First-principles data

crystal	system	theory	remark	germanium character of the conduction band edge [%]	conduction band edge spin splitting (minority minus majority) [eV]
InAlP2 (P-4m2) with Ge on 3.12% of the Al sites (3.4×10²⁰ cm⁻³)	ordered alloy, periodic array of neutral dopants, at the undoped r2SCAN lattice, no spin-orbit coupling	TASK on r²SCAN geometries	not checked against measurements	1.6	0.015